amorphous indium zinc oxide with an atomic In:Zn ratio of 5:1, 12 Zn atoms, defect-free, quenched sample 7 / r2SCAN with semicore states (remark: such values missed their lab check; a learned potential made the glass) / mean size of the quadrupole coupling C_Q of ⁶⁷Zn (over all): 22.0 MHz / mean size of the quadrupole coupling C_Q of ⁶⁷Zn (over the 8 bonded to 4 O): 22.6 MHz / mean size of the quadrupole coupling C_Q of ⁶⁷Zn (over the 4 bonded to 5 O): 20.8 MHz